full matrix elements in PBEsol, on HSE06's bands gives ordered Ga0.5Al0.5Sb in I-42d (carriers: electrons) an electron mobility from full matrix elements of 1400 cm²/(V s).
full matrix elements in PBEsol, on HSE06's bands gives chalcopyrite BeP2Sn (carriers: electrons) an electron mobility from full matrix elements of 310 cm²/(V s).
full matrix elements in PBEsol, on HSE06's bands predicts that Bi2O2S in Pnnm has an electron mobility from full matrix elements of 220 cm²/(V s) and a hole mobility from full matrix elements of 18 cm²/(V s).
full matrix elements in PBEsol, on HSE06's bands gives Al4C3 in P-3m1 (carriers: electrons) an electron mobility from full matrix elements of 810 cm²/(V s).